Simulation summary

GGA-PBEsol run on hafnium silicide (Hf8Si) [I4/mmm], (100) face, film thickness 13.9 Å finished: E_surf = 2.07 J/m^2
AM05 run on intermetallic ScAuSn(10-10) surface [P6_3mc], film thickness 3.9 Å (remark: doubtful: it includes the strain energy of another functional's geometry) finished: E_surf = 1.46 J/m^2
HSE run on tungsten oxide (WO3) [Pbcn] finished: ΔH_f = -2.12 eV/atom; vs lab value: WO3 (P21/c): formation enthalpy -2.1839 eV/atom (298 K, yellow form)
r²SCAN run on Zr2Te [C2/m], (100) surface, 22.8 Å film finished: mean density of states in a window of roughly ±0.2 eV centred on E_F = 0.829 states/eV per atom
r²SCAN run on yttrium zirconium nitride (YZrN2) [P4/mmm], (110) face, film thickness 7.0 Å finished: E_surf = 1.27 J/m^2
GGA-PBEsol run on intermetallic Au8Ag3Al2(010) surface [Cmmm], film thickness 22.4 Å finished: E_surf = 1.23 J/m^2
HSE run on In8SeS7 [Pm], Br replacing S (site 1 of 7), substituted fraction x = 1/14 finished: computed maximum gap around the Fermi energy = 1.324 eV, computed occupied-unoccupied gap = 0.000 eV
r2SCAN+D3(BJ)-ATM run on Mg4In5Ga [P-1], (001) surface, 13.5 Å film finished: work function = 3.86 eV
LDA run on zirconium titanium selenide (Zr2TiSe6) [P-31m], nanosheet, thickness of 2 layers finished: electron affinity (EA) = 5.52 eV
GGA-PBEsol run on Hf2Ti3VN6 [Pm], neutral V-on-Ti antisite (site 1 of 3), 24-atom cell (remark: doubtful: it relaxed to a cell whose proportions differ from the given one's by over 8%) finished: mean density of states in a window of roughly ±0.4 eV centred on E_F = 0.491 states/eV per atom, spin polarization near the Fermi level = 11.31 %, net spin magnetic moment per cell = 2.17 μ_B, largest atomic spin magnetic moment = 0.819 μ_B
r²SCAN run on Si4C3Ge [Pm], neutral Ge vacancy (site 2 of 2), 32-atom cell finished: average outward breathing displacement of the defect's nearest neighbours = -0.258 angstrom, largest displacement of a host atom = 0.429 angstrom
HSE run on intermetallic WRhPt3Ni(010) surface [Cmcm], film thickness 14.0 Å (remark: doubtful: it includes the strain energy of another functional's geometry) finished: E_surf = 1.36 J/m^2
r²SCAN run on lanthanum copper hafnium nitride (LaCuHf2N4) [Cmcm], As replacing N (next to 4 Hf), substituted fraction x = 1/16 finished: lattice parameter a = 3.382 angstrom, unit cell dimension b = 11.13 angstrom, length of lattice vector c = 11.24 angstrom, mean dopant–neighbour distance over the 4 closest atoms = 2.532 angstrom, ΔV/V (per-atom volumes) = 4.400 %
GGA-PBEsol run on intermetallic HfTaAg(100) surface [P4/nmm], film thickness 13.5 Å finished: E_surf = 2.21 J/m^2
PBEsol+D3(BJ)-ATM run on ScAlO3 perovskite [Pnma], S replacing O (site 2 of 2), substituted fraction x = 1/24 finished: energy of substitution = 5.33 eV
PET-MAD-S 1.6 (machine-learned potential) run on intermetallic Ba2CaAu [R3m] finished: K_0 = 13 GPa
GGA-PBEsol run on AgGeSiP3 [Cm] finished: lattice parameter a = 12.68 angstrom, unit cell dimension b = 3.757 angstrom, length of lattice vector c = 5.551 angstrom, angle β between the conventional lattice vectors a and c = 115.8 deg
SevenNet-l3i5 (machine-learned potential) run on hafnium ruthenium carbide (HfRu3C) [Pm-3m], neutral Ru vacancy, 40-atom supercell, elemental reference states finished: formation energy E_f = 1.29 eV
r²SCAN run on calcium zinc germanide (CaZn3Ge2) [C2/m] finished: cell volume per atom = 18.6 Å³/atom
r²SCAN run on wolframite-type ScTaO4 [P2/c] finished: K_0 = 191 GPa
GGA-PBEsol run on intermetallic FeCoPd2(100) surface [I4/mmm], film thickness 7.5 Å finished: E_surf = 2.18 J/m^2
r²SCAN run on Sn2Ge3Te5 [Cm] finished: lattice parameter a = 7.886 angstrom, unit cell dimension b = 4.302 angstrom, length of lattice vector c = 17.82 angstrom
r²SCAN run on intermetallic SrMg9Ag2 [P6/mmm], Pb replacing Ag, substituted fraction x = 1/12 finished: mean density of states in a window of roughly ±0.4 eV centred on E_F = 0.361 states/eV per atom
r²SCAN run on chalcopyrite AgAlSe2, Cd replacing Ag, substituted fraction x = 1/10 finished: lattice parameter a = 6.027 angstrom, length of lattice vector c = 11.00 angstrom, mean dopant–neighbour distance over the 4 closest atoms = 2.723 angstrom, ΔV/V (per-atom volumes) = 1.444 %